DFT-HSE06 run on monazite-type LaAsO4 finished: calculated minimum direct band gap = 6.47 eV
DFT-r2SCAN run on La2CF (R-3m, rhombohedral) finished: room-temperature resistivity = 31.6 μΩ-cm
DFT-r2SCAN run on RbKCl2F2 (I4mm, tetragonal) finished: cell volume per atom = 23.4 Å³ per atom
r2SCAN+rVV10 run on Tl2HgS2 (P21/c, monoclinic), non-spin-polarized finished: mass density = 8.09 g/cm3, cohesive energy of the solid = 2.64 eV/atom